The nearest metal to an H on metal at an O vacancy holding one H (charge -1; with two electrons trapped on metals) in amorphous Ga-Zn oxide (Ga:Zn = 1:1) was studied in HSE06 ΔSCF on r²SCAN geometries (remark: not checked against measurements; a learned potential made the glass; without the cell's charged background, about 0.2 eV higher per unit of positive charge; some sites may ionize in a larger cell; some sites include a lasting rearrangement of the glass), where its site-averaged Ga 2p CLS (11 Ga sites, site BE minus mean Ga BE in the defect-free film) equals -0.11 eV, its Ga 2p binding energy minus its mean value in the defect-free film (minimum over 11 Ga sites) equals -0.64 eV and its Ga 2p BE shift vs. the defect-free film's Ga mean (highest of 11 sites occupied by Ga) equals 0.56 eV.
Within HSE06 ΔSCF on r²SCAN geometries, a Ga atom (neighbours O at 1.83, 1.88 and 1.91 Å; H at 1.52 Å; nearest metal Ga at 3.09 Å; 1.52 Å from the defect) at interstitial H (charge -1; as H on metal; nearest metals Ga at 1.5 Å, Ga at 2.8 Å, Ga at 3.0 Å, Ga at 3.3 Å and In at 3.4 Å) in amorphous indium gallium oxide with an atomic In:Ga ratio of 1:2 (remark: not checked against measurements; a learned potential made the glass; usually not the lowest form at this charge; without the cell's charged background, about 0.2 eV higher per unit of positive charge) is found to have a XPS chemical shift ΔEb of the Ga 2p level relative to its mean in the defect-free film of -0.43 eV.
Within r²SCAN ΔSCF, Hg incorporated on the Ga sublattice (HgGa) in β-Ga₂O₃ (C2/m) (charge -1, on the Ga site with 6 O at 1.94 to 2.07 Å, atom: Ga with 6 O at 1.90 to 2.06 Å, 3.1 Å from the defect) (remark: such values missed their lab check, which had only other elements) is found to have a Ga 2p core-level shift relative to the same site in the perfect crystal of -0.52 eV, a Ga 2p core-level binding energy shift relative to the average over Ga sites in the perfect crystal of -0.56 eV, an initial-state contribution to the Ga 2p core-level shift relative to the same site in the perfect crystal of -0.50 eV and a screening contribution to the Ga 2p binding-energy shift with respect to the corresponding site in the pristine crystal of -0.02 eV.
Within HSE06 ΔSCF on r²SCAN geometries, Te on As's site next to a vacancy of Ga in zinc-blende GaAs (F-43m) (charge -2, atom: Ga with 3 As at 2.44 to 2.45 Å and 1 Te at 2.63 Å, 2.6 Å from the defect) (remark: such values missed their lab check, which had only other elements; one k-point can split like atoms by about 0.3 eV) is found to have a Ga 2p binding energy shift with respect to the pristine bulk of -0.31 eV.
Within PBEsol ΔSCF on HSE06 geometries, a Ga atom (bonded to 4 N at 1.92 to 1.95 Å; 2.2 Å from the defect's centre; 6.0 Å into the Al0.25Ga0.75N from the interface at the metal face (0001) of Al0.25Ga0.75N) at interstitial H (charge +1; 3.9 Å into the Al0.25Ga0.75N from the interface at the metal face (0001) of Al0.25Ga0.75N) in a stack of slab of Al₀.₂₅Ga₀.₇₅N with Si₃N₄-covered polar faces (remark: atoms' shifts narrowly missed their lab check; one small model of the interface) is found to have a Ga 2p XPS peak shift towards higher binding energy from the mean peak position inside defect-free Al₀.₂₅Ga₀.₇₅N of 0.41 eV, an initial-state contribution to the Ga 2p core-level shift relative to the mean line position inside defect-free Al₀.₂₅Ga₀.₇₅N of 0.39 eV and a final-state contribution to the Ga 2p binding-energy shift relative to the mean line inside defect-free Al₀.₂₅Ga₀.₇₅N of 0.02 eV.
Within r²SCAN ΔSCF on HSE06 geometries, a Ga atom (bonded to 3 N at 1.97 to 2.08 Å and 1 Ga at 2.66 Å; 1.8 Å from the defect's centre; 6.1 Å into the GaN from the interface at the Ga face (0001) of GaN) at an N vacancy (charge -1; 6.2 Å into the GaN from the interface at the N face (000-1) of GaN) in a stack of fully strained Al₀.₂₅Ga₀.₇₅N on (0001) GaN (remark: atoms' shifts narrowly missed their lab check; one small model of the interface; the alloy is an ordered stand-in) is found to have a Ga 2p XPS peak shift towards higher binding energy from the mean peak position inside defect-free GaN of -0.85 eV.
A Ga atom (bonded to 1 H at 1.66 Å and 3 N at 1.92 to 1.94 Å; bonded to the added H; 0.9 Å into the GaN from the interface at the Ga face (0001) of GaN) at an O vacancy with added 2 H (charge +2; 0.9 Å into the amorphous Al2O3 from the interface at the Ga face (0001) of GaN) in a stack of GaN(0001)–Al₂O₃ interface structure was studied in r²SCAN ΔSCF on HSE06 geometries (remark: atoms' shifts narrowly missed their lab check; one small model of the interface; the glass has partly ordered), where its Ga 2p core-level shift relative to the same atom in the defect-free structure equals 0.77 eV.
Within r²SCAN ΔSCF, a Ga atom (neighbours O at 1.79, 1.83, 1.84 and 1.86 Å; nearest metal Ga at 2.71 Å; 2.2 Å from the defect) at an O vacancy (charge +2; the missing O was bonded to 1 In and 2 Ga; nearest metals Ga at 2.2 Å, Ga at 2.4 Å, Ga at 2.8 Å, Ga at 2.8 Å and In at 2.9 Å) in amorphous In-Ga oxide (In:Ga = 1:5) (remark: not checked against measurements; a learned potential made the glass; without the cell's charged background, about 0.2 eV higher per unit of positive charge) is found to have a XPS chemical shift ΔEb of the Ga 2p level relative to its mean in the defect-free film of 0.12 eV.
Within r²SCAN ΔSCF, the nearest metal to an H on metal at an O vacancy holding one H (charge -1; with two electrons trapped on metals) in amorphous indium gallium oxide with an atomic In:Ga ratio of 2:1 (remark: not checked against measurements; a learned potential made the glass; without the cell's charged background, about 0.2 eV higher per unit of positive charge; most sites may ionize in a larger cell; some sites aren't minima in HSE06; some sites include a lasting rearrangement of the glass; most sites are probably less stable than at charge +1) is found to have a site-averaged Ga 2p CLS (15 Ga sites, site BE minus mean Ga BE in the defect-free film) of -0.22 eV, a Ga 2p binding energy minus its mean value in the defect-free film (minimum over 15 Ga sites) of -0.56 eV, a Ga 2p BE shift vs. the defect-free film's Ga mean (highest of 15 sites occupied by Ga) of 0.48 eV, a ΔBE(Ga 2p) vs. the defect-free film's Ga mean, avg. of the 5 sites bonded to 3 O + 1 H of -0.31 eV and a ΔBE(Ga 2p) vs. the defect-free film's Ga mean, avg. of the 8 sites bonded to 4 O + 1 H of -0.12 eV.
Within r²SCAN ΔSCF on HSE06 geometries, a Ga atom (bonded to 3 N at 1.87 to 1.88 Å; 0.0 Å from the defect's centre; 1.2 Å into the GaN from the interface at the Ga face (0001) of GaN) at a Ga dangling bond (backed by three N) (charge +1; 1.2 Å into the GaN from the interface at the Ga face (0001) of GaN) in a stack of GaN(0001)–HfO₂ interface structure (remark: atoms' shifts narrowly missed their lab check; one small model of the interface) is found to have a Ga 2p core-level shift relative to the same atom in the defect-free structure of 1.47 eV.
The Be-Ga pair (BeSi–GaSi) in 4H-SiC (4H polytype, charge -1, on the Si site with 4 C at 1.89 to 1.90 Å, atom: Ga with 4 C at 1.98 to 2.06 Å, part of the defect) was studied in HSE06 ΔSCF on r²SCAN geometries (remark: such values missed their lab check, which had only other elements; the ground state's spin is unsure), where its ΔEB(Ga 2p) relative to Ga_Si (q = -1) equals 0.26 eV.
Within LAK ΔSCF on r²SCAN geometries, a Ga atom (with a share of the trapped electrons; neighbours O at 1.86, 1.92 and 2.08 Å; nearest metal Zn at 2.40 Å; 2.67 Å from the defect) at an O vacancy holding one H (charge -1; as H on metal; the missing O was bonded to 3 In and 1 Ga; nearest metals In at 2.2 Å, In at 2.6 Å, Ga at 2.7 Å, In at 2.8 Å and In at 3.3 Å) in a-InGaZnO (In:Ga:Zn = 5:1:6) (remark: not checked against measurements; a learned potential made the glass; it may ionize in a larger cell; metals trap two of the electrons, and in HSE06 such forms are almost never as stable as charge +1; without the cell's charged background, about 0.2 eV higher per unit of positive charge) is found to have a XPS chemical shift ΔEb of the Ga 2p level relative to its mean in the defect-free film of -0.84 eV.